DFT results

We ran PBEsol at r2SCAN's lattice on C on Si's site next to interstitial Li in alpha-quartz SiO2 (P3221) (charge 0, C1 symmetry, local vibrational mode: the highest of 3, mainly a stretch of O-C) (remark: its lab check passed, but had no case like this) and found that its harmonic vibrational frequency is 1336 cm^-1.